Simulation summary

## adsorbed CH$_{3}$N(CH$_{3}$)CH$_{2}$C(CH$_{3}$)O on Al-terminated NiAl(100)
r2SCAN+rVV10//rev-vdW-DF2 results
remark: the same calculation in rev-vdW-DF2 missed its lab check on binding energies
harmonic Gibbs free energy of adsorption at 10 Pa and 200 °C: -2.01 eV
harmonic Gibbs free energy of adsorption at 10 Pa and 300 °C: -1.68 eV
harmonic Gibbs free energy of adsorption at 10 Pa and 400 °C: -1.35 eV

## Zr(CH3O)(MeCp)2(CH3) adsorbed on Al-terminated D023-ZrAl3(110)
optB88-vdW//rev-vdW-DF2 results
remark: the same calculation in rev-vdW-DF2 missed its lab check on binding energies
harmonic Gibbs free energy of adsorption at 10 Pa and 200 °C: 0.14 eV
harmonic Gibbs free energy of adsorption at 10 Pa and 300 °C: 0.47 eV
harmonic Gibbs free energy of adsorption at 10 Pa and 400 °C: 0.79 eV

## Al(N(CH3)2)2(hfac) adsorbed on Al/Cu-terminated η2-CuAl(001) (axes b < c < a), hfac: hexafluoroacetylacetonate
optB88-vdW//rev-vdW-DF2 results
remark: the same calculation in rev-vdW-DF2 missed its lab check on binding energies
harmonic Gibbs free energy of adsorption at 10 Pa and 200 °C: -2.39 eV
harmonic Gibbs free energy of adsorption at 10 Pa and 300 °C: -2.03 eV
harmonic Gibbs free energy of adsorption at 10 Pa and 400 °C: -1.68 eV

## CH3C(CH3)NH adsorbed on Hf/N-terminated HfN(100)
rev-vdW-DF2 results
remark: this method missed its lab check on binding energies
harmonic Gibbs free energy of adsorption at 10 Pa and 200 °C: -0.46 eV
harmonic Gibbs free energy of adsorption at 10 Pa and 300 °C: -0.18 eV
harmonic Gibbs free energy of adsorption at 10 Pa and 400 °C: 0.09 eV

## adsorbed AlH$_{2}$(CH$_{2}$CHCH$_{2}$) on Al-terminated Ni$_{2}$Al$_{3}$(10$\bar{1}$1)
rev-vdW-DF2 results
remark: this method missed its lab check on binding energies
harmonic Gibbs free energy of adsorption at 10 Pa and 200 °C: -1.19 eV
harmonic Gibbs free energy of adsorption at 10 Pa and 300 °C: -0.88 eV
harmonic Gibbs free energy of adsorption at 10 Pa and 400 °C: -0.57 eV

## Al(N(CH3)2)2(Me-amd) adsorbed on Al-terminated RuAl(100), Me-amd: N,N'-dimethylacetamidinate
optB88-vdW//rev-vdW-DF2 results
remark: the same calculation in rev-vdW-DF2 missed its lab check on binding energies
harmonic Gibbs free energy of adsorption at 10 Pa and 400 °C: -0.24 eV

## adsorbed CH$_{2}$CCHNCH$_{2}$ on θ-CuAl$_{2}$(101) with mixed Al/Cu termination
r2SCAN+rVV10//rev-vdW-DF2 results
remark: the same calculation in rev-vdW-DF2 missed its lab check on binding energies
harmonic Gibbs free energy of adsorption at 10 Pa and 200 °C: -1.45 eV
harmonic Gibbs free energy of adsorption at 10 Pa and 300 °C: -1.13 eV
harmonic Gibbs free energy of adsorption at 10 Pa and 400 °C: -0.82 eV

## HBr on the Sc/Si-terminated ScSi(010) surface (c < a < b setting)
optB88-vdW//rev-vdW-DF2 results
remark: the same calculation in rev-vdW-DF2 missed its lab check on binding energies; some starts fell apart, so it may be short-lived
harmonic Gibbs free energy of adsorption at 10 Pa and 200 °C: 0.52 eV
harmonic Gibbs free energy of adsorption at 10 Pa and 300 °C: 0.73 eV
harmonic Gibbs free energy of adsorption at 10 Pa and 400 °C: 0.94 eV

## CH$_{3}$Br/W(110)
rev-vdW-DF2 results
remark: this method missed its lab check on binding energies
harmonic Gibbs free energy of adsorption at 10 Pa and 200 °C: 0.26 eV
harmonic Gibbs free energy of adsorption at 10 Pa and 300 °C: 0.48 eV
harmonic Gibbs free energy of adsorption at 10 Pa and 400 °C: 0.70 eV

## CH$_{3}$OH/Rh(100)
optB88-vdW//rev-vdW-DF2 results
remark: the same calculation in rev-vdW-DF2 missed its lab check on binding energies
harmonic Gibbs free energy of adsorption at 10 Pa and 200 °C: 0.44 eV
harmonic Gibbs free energy of adsorption at 10 Pa and 300 °C: 0.67 eV
harmonic Gibbs free energy of adsorption at 10 Pa and 400 °C: 0.89 eV

## MoOI adsorbed on Si-terminated Mo5Si3(110)
RPBE//rev-vdW-DF2 results
remark: the same calculation in rev-vdW-DF2 missed its lab check on binding energies
harmonic Gibbs free energy of adsorption at 10 Pa and 200 °C: -2.39 eV
harmonic Gibbs free energy of adsorption at 10 Pa and 300 °C: -2.09 eV
harmonic Gibbs free energy of adsorption at 10 Pa and 400 °C: -1.78 eV